DFT results

| crystal | case | method | remark | IR intensity per cell from the dynamic dipole normal to the surface [km/mol] |
|---|---|---|---|---|
| Q³ α-cristobalite SiO2(101) surface (4.9 SiOH nm⁻²) | band of the bend of OH bonded to Hf and Si (one mode per cell) at the reacting site before the step O-HfCl3* + O → O-HfOCl2* + Cl (earlier: HfCl4 binds at O-H and loses Cl as HCl), 1.6 nm² cell | rev-vdW-DF2 | not checked against measurements | 110 |